Simulation summary

crystal & space group & method & remark & exothermicity of N$_{2}$ uptake (RPA) [eV per molecule] \\
\hline
Ni2TaGa & Fm-3m & the RPA on a reaction (on r²SCAN's orbitals, with some energies from r²SCAN) & from its rivals & 4.08 \\